According to r²SCAN-D4//ωB97X-D3(BJ), the gas-phase dissociative ionization e⁻ + GaCl2(AsH3) → GaCl2 + AsH3⁺ + 2 e⁻ (remark: not checked against measurements) has a thermodynamic threshold (T = 0 K) of 10.11 eV.
At the DD-PBE0 on HSE06 geometries level, interstitial Al in wurtzite AlN [P63mc] (charge +2, spin 1/2, about C3v symmetry, nucleus: N with 4 Al at 1.88 to 1.90 Å, 4.72 Å from the atom with the most spin, mean of 3 alike) (remark: this charge is never the stable one) shows a ¹⁴N quadrupole coupling constant e²qQ/h of 0.09 MHz and a spin density integrated over the atom's Voronoi cell of 0.004 electrons.
At the LAK on r²SCAN geometries level, an O atom (bonded to 3 In and 1 Ga at 1.87 to 2.20 Å) in amorphous InGaZnO4 (cooled at 270 K/ps) (defect-free, quenched sample 4) (remark: such values missed their lab check; a learned potential made the glass) shows a C_Q (e²qQ/h) of ¹⁷O of -1.57 MHz.
According to transition-state theory with Eckart tunneling on PBE0-D3(BJ)//ωB97X-D3(BJ), the exchange reaction BBr3(g) + BH3(g) → BHBr2(g) + BH2Br(g) (remark: not checked against measurements; overstated, as the saddle lies below the reactants) has a decadic logarithm of the reaction rate constant in cm³ per molecule per second at 100 °C in the high-pressure limit of -10.4, a decadic logarithm of the reaction rate constant in cm³ per molecule per second at 200 °C in the high-pressure limit of -10.9, a decadic logarithm of the reaction rate constant in cm³ per molecule per second at 300 °C in the high-pressure limit of -11.1 and a decadic logarithm of the reaction rate constant in cm³ per molecule per second at 400 °C in the high-pressure limit of -11.3.
According to a collision-limit estimate on ωB97M(2)//PBE0-D3(BJ), the gas-phase reaction Rh(hfac)(C2H4)2 → Rh(C2H4)2 + hfac (hfac: hexafluoroacetylacetonato) (remark: not checked against measurements) has a log10(k∞,max/s⁻¹) at 200 °C of -25.2, a log10(k∞,max/s⁻¹) at 300 °C of -17.0 and a log10(k∞,max/s⁻¹) at 400 °C of -11.3.
At the r²SCAN+rVV10 level, one HF molecule in densified glassy SiO2 (saddle-point configuration at one amorphous cell's Si10O10 ring bottleneck, nearest atom 2.1 Å from the center in the gas-free matrix, minimum penetrant–matrix distance H–O 1.61 Å) (remark: the glass is a bond-switching model) shows a maximum guest harmonic frequency in the frozen-host approximation of 3500 1/cm, a 2nd highest harmonic vibrational wavenumber of the guest in the rigid glass of 790 1/cm, a 3rd highest harmonic frequency of the guest (host atoms fixed) of 610 1/cm, a guest harm. vib. freq. (4th highest, glass fixed) of 330 1/cm and a guest harm. vib. freq. (5th highest, glass fixed) of 190 1/cm.
According to transition-state theory on optB88-vdW//r²SCAN+rVV10, the reaction Ru(tmm)(CO)3 → Ru(tmm)(CO)2* + CO* (Ru(tmm)(CO)3 = tricarbonyl(trimethylenemethane)ruthenium) at a full inhibitor layer of ethanol (bound by EtOH → C2H5O* + ½ H2; 5.4 per nm²) on clean cobalt (0001) surface (lateral cell area 1.47 nm², under 10 Pa of gas) (remark: not checked against measurements; a spectator ligand has slipped on or left its metal; from a constrained structure, not a true saddle; the inhibitors move aside, over an unknown barrier; the product can fall back, so it assumes a further step that takes 1 s; the top may be a constrained point on the way into the layer; with estimated vibrations) has a log₁₀ of the net reaction rate per surface site (s⁻¹) at 150 °C, side reactions ignored of -17.3, a log₁₀ of the net reaction rate per surface site (s⁻¹) at 250 °C, side reactions ignored of -16.9 and a log₁₀ of the net reaction rate per surface site (s⁻¹) at 350 °C, side reactions ignored of -16.7.
According to transition-state theory on r²SCAN+rVV10, butylsilane adsorbed on clean tungsten (110) surface (lateral cell area 1.13 nm², under 10 Pa of gas) has a lg θeq for molecular adsorption at 250 °C, with no reactions considered of 0.0.
At the ωB97M-V//PBE0-D3(BJ) level, the gas-phase reaction MnBr2 → MnBr + Br shows a bond dissociation enthalpy at 298 K of 380.5 kJ/mol, a Gibbs free energy of reaction at 298 K and 1 bar of 342 kJ/mol, a Gibbs free energy of reaction at 500 K and 1 bar of 315 kJ/mol and a Gibbs free energy of reaction at 700 K and 1 bar of 287 kJ/mol.
At the r²SCAN+rVV10 level, tBuOH adsorbed on hydroxylated anatase TiO2(001), with 4.7 terminal OH per nm² (molecularly adsorbed at 0.78 per nm²) (remark: the real surface's reconstruction is left out) shows a net atoms-in-molecules (Bader) charge on the adsorbate of 0.06 e and an E_vac(after adsorption) − E_vac(before adsorption) of -0.39 eV.
At the r²SCAN+rVV10 level, RuCpEt(CO)2 adsorbed on Si(100)-(2×1), with one H on each dimer atom (molecularly adsorbed at 0.85 per nm²) shows a net atoms-in-molecules (Bader) charge on the adsorbate of -0.02 e and an E_vac(after adsorption) − E_vac(before adsorption) of -0.29 eV.
At the r²SCAN-D4/SMD//B3LYP-D4 with 12 explicit outer waters level, the aqueous equilibrium [Sn(H2O)6]⁴⁺ + F⁻ ⇌ [SnF(H2O)5]³⁺ + H2O (remark: the same calculation in ωB97M-V/SMD missed its lab check; the method's mean absolute error on like measurements is 1.9 log units) shows a decadic logarithm of the complexation constant at 25 °C of 10.1.
According to r²SCAN ΔSCF on r²SCAN+rVV10 geometries, a surface Hf atom (bonded to 6 O, and to Cl of the adsorbate; 1.4 Å below the adsorbate-free surface's top heavy atom; one of 4 alike) beside intact adsorbed HfCl4 on clean monoclinic HfO2(-111) slab (adsorption density 0.76 nm⁻²) (remark: its lab check passed, but had no case like this; partly dissociated, with a bond stretched by over 18%; less sure for a transition metal in a compound) has an EB(Hf 4f7/2) − EB(substrate Hf 4f7/2) of 0.04 eV, a Hf 4f7/2 initial-state shift vs. the substrate line of 0.01 eV and a core-hole screening contribution to the Hf 4f7/2 BE shift relative to the substrate signal of 0.03 eV.
At the scalar-relativistic r²SCAN level, an isolated Mn⁰–Re⁰ atom pair (classical trajectories on the repulsive branch of the lowest potential curve found, Mn impinging on stationary Re, laboratory impact energy) (remark: not checked against measurements) shows a stopping cross section due to elastic nuclear collisions at 130 eV of 176 eV Å², a stopping cross section due to elastic nuclear collisions at 389 eV of 354 eV Å², a stopping cross section due to elastic nuclear collisions at 1295 eV of 697 eV Å² and a stopping cross section due to elastic nuclear collisions at 3885 eV of 1160 eV Å².
According to r²SCAN + Boltzmann transport with a constant mean free path, hexagonal Al3Zr5C [P6_3/mcm, hexagonal] (r2SCAN lattice parameters and atomic positions) (remark: not checked against measurements) has a three-axis-averaged transverse orbital Δρ/ρ(0) at Bℓ = 100 T nm (ℓ the mean free path) of 3.2 %, a three-axis-averaged transverse orbital Δρ/ρ(0) at Bℓ = 1000 T nm (ℓ the mean free path) of 67 %, a longitudinal orbital MR ratio [ρ(B) − ρ(0)]/ρ(0) at Bℓ = 100 T nm, three-axis mean of 2.0 % and a longitudinal orbital MR ratio [ρ(B) − ρ(0)]/ρ(0) at Bℓ = 1000 T nm, three-axis mean of 34 %.
At the ωB97M-V//r²SCAN+rVV10 level, the reaction O-H* + SiMe2(NMe2)2 → O-SiMe2(NMe2)* + HNMe2 (first ligand exchange) on hydroxylated (0001) surface of α-Al2O3 with a bridging OH density of 15.3 nm⁻² (A = 1.37 nm² per surface cell) (remark: not checked against measurements) shows an adsorption energy before reaction, E(adsorbed) − E(separated) of -0.90 eV, an energy of reaction between isolated reactants and isolated products of -0.99 eV, a reaction energy from separated reactants to adsorbed products, before desorption of -1.49 eV and a product desorption energy of 0.50 eV.